r²SCAN run on LaCoNiAs2 [Cmme], Ga substituting for As (4-fold site), 1 in 12 finished: lattice parameter a = 5.952 Å, b-axis lattice constant = 5.951 Å, cell parameter along the c axis = 9.463 Å, ⟨d_NN⟩ (dopant site, 4-fold coordination) = 2.418 Å, relative change in volume per atom = 0.010 %
r²SCAN run on orthorhombic In7P3As3Sb [Imm2, No. 44] finished: lattice parameter a = 4.305 Å, b-axis lattice constant = 4.306 Å, cell parameter along the c axis = 42.55 Å
r²SCAN run on Ba2CuO2F [R-3m] finished: lattice parameter a = 4.224 Å, cell parameter along the c axis = 25.06 Å
r²SCAN run on monoclinic SnGe11 [Pm, No. 6] finished: lattice parameter a = 7.051 Å, b-axis lattice constant = 4.069 Å, cell parameter along the c axis = 9.967 Å